CuNCl [P-3m1] / r²SCAN+D3 / V/N 18.5 A^3/atom
LiVTc2O6 [R3] / r²SCAN+U / calculated E_gap 0.76 eV
Ca3C3Cl2 [C2/m] / r²SCAN+rVV10 / D_calc 2.53 g cm⁻³ / formation energy ΔEcp relative to the most competing phases 78 meV atom⁻¹ / cohesion energy 5.26 eV per atom
MnFeBO4 [Pnma] / HSE06 / calculated E_gap 2.16 eV
BaCuScSe3 [C2/m] / vdW-DF3-opt2 / D_calc 5.48 g cm⁻³
Na2Be(CO3)2 [P-1] / r²SCAN+rVV10 / formation energy per atom -1.94 eV per atom
CuFeF4 [C2/m] / r2SCAN / formation energy per atom -2.15 eV per atom
NaMn2CuAs2 [I41md] / r2SCAN / D_calc 5.07 g cm⁻³ / cohesion energy 3.32 eV per atom